DFT results

1. bare W(110) surface, surface W atom (bonded to H and 10 W, and to C and Si of the adsorbate; 0.1 Å above the adsorbate-free surface's top heavy atom; one of 2 alike) beside the adsorbed product of the step SiMe3(NMe2) → SiMe3* + NMe2*, surface coverage 0.88 nm⁻²: PBEsol ΔSCF on r2SCAN+rVV10 geometries (remark: its lab check passed, but had no case like this; the product may have lower forms) W 4f7/2 core-level binding energy (CLBE, Fermi-level reference, aligned to one measured peak) 31.33 eV, W 4f7/2 CLS relative to the substrate component -0.06 eV
2. α-cristobalite SiO2(101) with 4.9 single silanols per nm², W atom (in C10H24N3W; bonded to 3 N, and to O of the surface) of the adsorbed product of the step O-H* + W(NtBu)2(NMe2)2 → O-W(NtBu)2(NMe2)* + HNMe2, coverage 0.61 per nm²: PBEsol ΔSCF on r2SCAN+rVV10 geometries (remark: its lab check passed, but had no case like this; its calibration, in a metal, may not carry over; the product may have lower forms; less sure for a transition metal in a compound) W 4f7/2 binding energy (referenced to the vacuum level of the adsorbate-free surface, calibrated to one measured line) 38.72 eV
3. monoclinic HfO2(010) between W(110) electrodes, W atom (bonded to 10 W at 2.58 to 3.17 Å and 1 Hf at 2.92 Å; in the electrode's outer plane) in a stack: LAK ΔSCF on r2SCAN geometries (remark: atoms' shifts narrowly missed their lab check; one small model of the interface) W 4f7/2 core-electron binding energy (CEBE) from the Fermi level, with one-line calibration to experiment 30.40 eV, W 4f CLS vs. mean BE inside the electrode -0.68 eV